B1 magnesium selenide
functional: r2SCAN
scattering efficiency of the strongest Raman line: 0 ×10⁻⁹ per cm per sr
Raman scattering efficiency integrated over the whole spectrum: 0 ×10⁻⁹ per cm per sr
average electronic contribution to the dielectric constant: 5.76
expt.: electronic permittivity = 5.9 (rock salt)

MoSi2-type Zr2Pd [I4/mmm, No. 139]
functional: r2SCAN
ħω_ph at 50% of cumulative ρ(77 K): 9.6 meV